Computed values

We ran DFT (LDA) on chalcopyrite zinc germanium phosphide (I-42d) (+3.6% biaxial (001) strain at constant perpendicular cell length) and found that its theoretical lowest direct band-gap energy E_dir is 0.735 eV. Experimentally, unstrained ZnGeP2 (I-42d) has a smallest direct gap of 2.39 eV (300 K, reflectance spectra).